DFT results

formula; space group; case; method; remark; result; experiment
Hf6Ni2CO; C2/m; -; PET-MAD-S 1.6 (machine-learned potential); -; incompressibility 153 GPa; -
USeTe; No. 62; (110)-oriented surface, 5.5 Å thick film; DFT (PBEsol); -; workfunction 4.79 eV; -
ZnRbP; No. 187; (11-20)-oriented surface, 6.1 Å thick film; HSE06 hybrid DFT; -; electron affinity 2.17 eV; -
Fe2O3; No. 167; -; r2SCAN+rVV10; -; "near-Fermi-level density of states (DOS, window half-width ≈ 0.4 eV) 0.177 states/eV per atom; spin polarisation in the vicinity of the Fermi level -23.33 %; maximum site-projected spin moment 4.071 μ_B"; ordered moment = 5 μB (α, corundum, for Fe)
CuAgCs2Br6; No. 139; (100)-oriented surface, 11.1 Å thick film; HSE06 hybrid DFT; -; calculated energy band gap 1.03 eV; -
HfCuNS; No. 166; (11-20)-oriented surface, 3.6 Å thick film; HSE06 hybrid DFT; -; calculated energy band gap 1.90 eV; -
ordered Rb1.5Na0.5RuO4; No. 164; neutral point defect V_{Ru}, 42-atom supercell, referenced to the pure elements; DFT (PBEsol); -; formation energy E_f 9.91 eV; -
Ti2HfO6; No. 8; -; r2SCAN meta-GGA; -; "lattice parameter a 14.49 Å; lattice parameter b 3.064 Å; length of lattice vector c 4.758 Å"; -
Ta3ZrC4; No. 139; -; r2SCAN meta-GGA; -; "lattice parameter a 4.520 Å; length of lattice vector c 9.019 Å"; -
V2W7; P-3m1; (10-10) surface, 3.8 Å film; r2SCAN meta-GGA; -; "nearest-neighbor distance averaged over all atoms 2.420 Å; slab thickness between the outermost nuclei 2.257 Å; shortest interatomic distance 2.271 Å"; -
rock-salt TiN; Fm-3m; La substituting for Ti, 1 in 27; M06-SX; -; near-Fermi-level density of states (DOS, window half-width ≈ 0.4 eV) 0.255 states/eV per atom; -
Co3AuSb12; R-3; neutral Au-on-Sb antisite (next to 2 Co), 32-atom cell, from the pure elements; DFT-LDA; doubtful: it includes the strain energy of another functional's geometry; formation energy E_f 1.03 eV; -
WMo2VS8; P3m1; neutral W-on-Mo antisite (site 1 of 2), 36-atom cell; DFT-LDA; -; "near-Fermi-level density of states (DOS, window half-width ≈ 0.4 eV) 0.217 states/eV per atom; spin polarisation in the vicinity of the Fermi level -3.66 %; M_tot per cell 1.119 μ_B; maximum site-projected spin moment 0.335 μ_B"; -
Al2CuSc3; No. 123; (101)-oriented surface, 15.3 Å thick film; DFT (PBEsol); -; E_surf 1.71 J m⁻²; -
Cr4MnMgSe8; No. 119; point defect Cd_{Cr}, substituted fraction x = 1/8; r2SCAN meta-GGA; -; "lattice parameter a 7.598 Å; length of lattice vector c 10.77 Å; mean dopant–neighbour distance over the 6 closest atoms 2.752 Å; atomic volume change ΔΩ/Ω_0 1.836 %"; -
Ti5Al3; Fmmm; -; r2SCAN meta-GGA; -; "lattice parameter a 5.731 Å; lattice parameter b 8.050 Å; length of lattice vector c 11.38 Å; crystallographic density D_x 4.053 g/cc; nearest-neighbor distance averaged over all atoms 2.819 Å; mean bond length at the Ti site for 12-fold coordination 2.851 Å"; -
orthorhombic FeLuO3; No. 62; (100)-oriented surface, 5.5 Å thick film; r2SCAN meta-GGA; -; net spin moment 1.00 μ_B/atom; -
In3Ga3SeTe5; Cm; Hg substituting for Ga (site 2 of 3), 1 in 9; r2SCAN+rVV10; doubtful: it includes the strain energy of another functional's geometry; substitutional energy 1.11 eV; -
RbH2OF; No. 62; (010)-oriented surface, 4.1 Å thick film; vdW-DF3-opt2; doubtful: the cells may differ in a second way, such as a distortion that only some of them made, so their differences needn't come from the stated change; calculated E_g^dir 4.754 eV; -
SnAg2CaS4; No. 121; (100)-oriented surface, 6.1 Å thick film; DFT (PBEsol); -; ionization energy 5.26 eV; -
Lu2Ge2O7; C2/m; (110) surface, 16.1 Å film; r2SCAN+D3(BJ); -; calculated E_g^dir 4.179 eV; -
Ga3ZnCo4; No. 166; -; DFT (PBEsol); -; incompressibility 199 GPa; -
SnGeSeTe; Cc; (010) surface, 12.6 Å film; HISS; -; electron affinity 4.09 eV; -
Ga2Pt2Ca; No. 129; neutral point defect Ga_{Ca}, 30-atom supercell, referenced to the pure elements; PET-OMat-S (machine-learned potential); -; formation energy E_f 2.54 eV; -
oP10-FeB4; -; (001)-oriented surface, 4.5 Å thick film; DFT (PBEsol); -; workfunction 5.45 eV; -
CaSr5O6; No. 12; -; DFT (PBEsol); -; formation energy per atom -2.83 eV atom⁻¹; -
ordered SnS1.5Se0.5; No. 2; -; r2SCAN+rVV10; doubtful: differences from other cells or methods may come from unequal k-meshes, smearings or other settings; average electron effective mass 0.39 m_e; -
Np2Ni2In; P4/mbm; Sn substituting for In, 1 in 6; HSEsol; not the ground state; "near-Fermi-level density of states (DOS, window half-width ≈ 0.4 eV) 0.535 states/eV per atom; spin polarisation in the vicinity of the Fermi level 15.11 %; M_tot per cell 47.23 μ_B; maximum site-projected spin moment 3.540 μ_B"; -
Ta8Ge5; R-3m; Sn substituting for Ge (12-fold site), 1 in 10; r2SCAN+SOC; doubtful: it includes the strain energy of another functional's geometry; substitutional energy 1.26 eV; -
GaCu2NiSc4; No. 166; (11-20)-oriented surface, 11.4 Å thick film; PET-OMat-S (machine-learned potential); -; E_surf 1.17 J m⁻²; -
InSc6N7; No. 148; neutral point defect H_{i}, 28-atom supercell, referenced to the pure elements; DFT (PBEsol); -; formation energy E_f 1.08 eV; -
Lu4Te3SO3; No. 5; -; r2SCAN meta-GGA; doubtful: the k-mesh, or the interpolation on it, may be too coarse; "strong-absorption onset (α = 10 μm⁻¹) 1.007 eV; R at 589 nm 16.41 %; real part of the complex refractive index at 589 nm 2.143; extinction coefficient k at 589 nm 0.614"; -